harmonic transition-state theory on r2SCAN+rVV10//rev-vdW-DF2 gives the reaction RuCl(CO)3* → Ru(CO)3* + Cl* on Al/Ru-terminated RuAl(110) (remark: the same calculation in rev-vdW-DF2 missed its lab check on barriers; the slab's lower magnetic state isn't used) a log10(k_f/s⁻¹) at 200 °C of 7.1, a log10(k_f/s⁻¹) at 300 °C of 8.3, a log10(k_f/s⁻¹) at 400 °C of 9.1 and a log10 of the reverse reaction rate per site in s⁻¹ at unit coverages and 300 °C of 9.3.

harmonic transition-state theory on RPBE//rev-vdW-DF2 predicts that the splitting of surface-bound SiClCH3 into surface-bound CH3 and SiCl on the Si-terminated (210) face of HfSi (b shortest, a longest) has a log10(k_f/s⁻¹) at 200 °C of -0.9, a log10(k_f/s⁻¹) at 300 °C of 1.6, a log10(k_f/s⁻¹) at 400 °C of 3.4 and a log10 of the reverse reaction rate per site in s⁻¹ at unit coverages and 300 °C of 11.1.

harmonic transition-state theory on rev-vdW-DF2 predicts that the conversion of Ru(acac)2(CO)2* to co-adsorbed Ru(acac)(CO)2* and acac* on Ru(0001) covered beforehand with 13.2 Al per nm² (1.59 nm² cell, acac: acetylacetonate) (remark: this method missed its lab check on clean surfaces' barriers; the surface itself rearranges; the search may have missed a lower arrangement of the layer; may be too fast, as any rise to the separated fragments isn't counted) has a log10(k_f/s⁻¹) at 200 °C of 3.5, a log10(k_f/s⁻¹) at 300 °C of 5.2, a log10(k_f/s⁻¹) at 400 °C of 6.3 and a log₁₀ of the surface reaction probability per collision from the gas phase at 300 °C of 0.0.

harmonic transition-state theory on rev-vdW-DF2 gives the Rh(100) surface reaction Rh(cod)* → Rh(cyclo[CH2CH2CHCHCH2CHCHCH])* + H* (cod: 1,5-cyclooctadiene) (remark: this method missed its lab check on barriers) a log10(k_f/s⁻¹) at 200 °C of 5.3, a log10(k_f/s⁻¹) at 300 °C of 6.6, a log10(k_f/s⁻¹) at 400 °C of 7.4 and a log10 of the reverse reaction rate per site in s⁻¹ at unit coverages and 300 °C of 5.6.